Simulation summary

Task: estimate the r2SCAN result for 48.1In2O3–26.7ZnO–25.2SiO2 glass (mol%) (remark: a learned potential made the glass).
Answer: total dielectric constant (electronic + ionic) 13.1

Q: What does r2SCAN give for amorphous Ti70Ta17Zr13 (remark: a learned potential made the glass)?
A: The ρ is 6.903 g/cm³, the mean coordination is 12.1, the mean bond length is 2.947 angstrom and the energy of formation from the elements is 0.146 eV per atom.

Q: What does r2SCAN with HSE06's shift give for 75.7HfO2–18.3Al2O3–5.9TiO2 glass (mol%) (remark: a learned potential made the glass)?
A: The calculated Tauc optical gap is 4.63 eV and the RI at 633 nm is 2.003.

Q: What does r2SCAN+rVV10 give for Si0.6Al0.21Zr0.1B0.09O1.439N0.274 glass (remark: a learned potential made the glass)?
A: The ρ is 2.788 g/cm³, the Young's modulus of elasticity is 100 GPa, the average cation coordination is 4.09, the mean bond length is 1.726 angstrom and the energy of formation from the elements is -2.67 eV per atom.

Q: What does r2SCAN+rVV10 give for amorphous Nb57Zr31Ta12 oxide (remark: a learned potential made the glass)?
A: The ρ is 5.046 g/cm³, the Young's modulus of elasticity is 80.8 GPa, the average cation coordination is 5.88, the mean bond length is 2.022 angstrom and the energy of formation from the elements is -3.09 eV per atom.

Q: What does r2SCAN give for Si0.65B0.35O0.661N0.776 glass (remark: a learned potential made the glass)?
A: The total dielectric constant (electronic + ionic) is 5.72.

Q: What does r2SCAN+rVV10 give for amorphous Al82Hf12Si6 oxynitride with 25% N (remark: a learned potential made the glass)?
A: The ρ is 4.160 g/cm³, the Young's modulus of elasticity is 172 GPa, the average cation coordination is 4.52, the mean bond length is 1.867 angstrom and the energy of formation from the elements is -2.74 eV per atom.

Q: What does r2SCAN+rVV10 give for amorphous Si65B35 oxynitride with 21% N (remark: a learned potential made the glass)?
A: The ρ is 2.250 g/cm³, the Young's modulus of elasticity is 70.6 GPa, the average cation coordination is 3.62, the mean bond length is 1.578 angstrom and the energy of formation from the elements is -2.36 eV per atom.